First-principles data

GaPdMg (space group P$\bar{6}$m2) | r²SCAN | mean atomic volume: 16.4 Å^3/atom
Li$_2$TeI$_6$ (space group P$\bar{3}$1m) | HSE06+D3 | mean atomic volume: 36.2 Å^3/atom
Ag$_4$TiMg (space group Cmmm) | HSE06 (remark: without LO-TO splitting) | highest Γ-point phonon frequency: 248 cm⁻¹
Zn$_2$AgMg (space group I$\bar{4}$m2) | r²SCAN | bulk resistivity × MFP, directional mean: 11.30 10⁻¹⁶ Ω m² | ρ$_{0λ}$ within the basal plane: 11.10 10⁻¹⁶ Ω m² | ρλ figure of merit for c-axis transport: 11.73 10⁻¹⁶ Ω m² | ν$_{VRH}$: 0.388 | longitudinal acoustic velocity (polycrystalline average): 3.894 km/s | v$_t$ (polycrystal): 1.665 km/s
LuNi4Sn (space group Cmmm) | PBEsol | density of states within about 0.2 eV of the Fermi energy: 0.746 states/eV per atom | G$_{Hill}$: 69.37 GPa | Young's modulus (Voigt–Reuss–Hill average): 181.2 GPa | ν$_{VRH}$: 0.306 | longitudinal acoustic velocity (polycrystalline average): 4.953 km/s | v$_t$ (polycrystal): 2.619 km/s
AlWCo$_2$ (space group P4/mmm) | r²SCAN | density of states within about 0.2 eV of the Fermi energy: 0.376 states/eV per atom | mean Fermi velocity ⟨v$_F$⟩: 4.557 10⁵ m/s | G$_{Hill}$: 153.6 GPa | Young's modulus (Voigt–Reuss–Hill average): 382.8 GPa | elastic constant C$_{11}$: 490.3 GPa | elastic constant C$_{12}$: 120.2 GPa
MoHf (space group Fd$\bar{3}$m) | HSE06 | softest optical mode frequency at q = 0 (negative if unstable): 116.6 cm⁻¹
Sr2SiS4 (space group Ama2) | HSE06 | enthalpy of formation: -1.72 eV per atom
AgSrI$_3$Br$_3$ (space group P1) | PBEsol | D$_{calc}$: 4.248 g cm⁻³ | ⟨d$_{NN}$⟩: 2.708 angstrom | lattice parameter along the a axis: 4.594 angstrom | b: 7.429 angstrom | lattice constant c: 9.522 angstrom | average nearest-neighbor distance for bromine atoms: 2.632 angstrom
PbGe$_2$S$_2$Se (space group Cmc2$_1$) | PBEsol | computed lowest direct bandgap: 0.830 eV
NaC$_2$O$_2$ (space group C2/m) | PBEsol (remark: without LO-TO splitting) | highest Γ-point phonon frequency: 1818 cm⁻¹
NiTi$_2$La (space group P4/mmm) | HSE06 | enthalpy of formation: 0.16 eV per atom
PbGeS$_2$ (space group R$\bar{3}$m) | r²SCAN | mean atomic volume: 23.1 Å^3/atom
Sn$_4$NiPd (space group P4/mmm) | PBEsol | ρ(300 K): 11.6 uOhm cm
IrRu$_5$Cr$_2$ (space group I4/mmm) | PET-OMat-S (machine-learned potential) (remark: not the ground state) | enthalpy of formation: 0.04 eV per atom
LaCu2Pt3 (space group Cmmm) | PBEsol | enthalpy of formation: -0.61 eV per atom
CaCl$_4$ (space group P$\bar{1}$) | HSE06 | computed bandgap: 3.99 eV
TaN (space group I41md), +2.4% biaxial strain in the (001) plane | AK13 | computed bandgap: 0.90 eV; vs expt.: unstrained TaN (ε, hexagonal B35): band gap 0 eV (a metal, no gap)
Ga$_3$InAs$_3$N (space group Pm), +3.6% strain along [001], no Poisson relaxation | r²SCAN | computed bandgap: 0.00 eV
AgSr$_2$O$_2$I (space group R$\bar{3}$m) | r²SCAN | orientationally averaged effective hole mass (harmonic average): 0.729 m_e
PbCdF$_6$ (space group R$\bar{3}$) | PBEsol+D3(BJ) (remark: doubtful: it includes the strain energy of another functional's geometry) | enthalpy of formation: -1.87 eV per atom
RuPbF$_6$ (space group R$\bar{3}$) | SevenNet-0 (machine-learned potential) | elastic constant C$_{44}$: 17.15 GPa | ν$_{VRH}$: 0.160 | longitudinal acoustic velocity (polycrystalline average): 2.009 km/s | v$_t$ (polycrystal): 1.278 km/s | Debye characteristic temperature from elastic data: 161.1 K
Ru$_2$MoHf$_3$ (space group P4/mmm) | RPA@r2SCAN | enthalpy of formation: -0.54 eV per atom
Ni$_2$GeO$_6$ (space group C2/m) | rVV10 | computed bandgap: 0.96 eV